{"compound": "amorphous InGaZnO4 quenched at 270 K/ps", "system": "O atom (bonded to 2 In and 1 Zn at 2.01 to 2.05 Å), defect-free, quenched sample 5", "method": "DFT (r2SCAN)", "remark": "such values missed their lab check; a learned potential made the glass; the sign means little, as η is near 1", "¹⁷O C_Q [MHz]": -4.09, "EFG asymmetry parameter η": 0.97}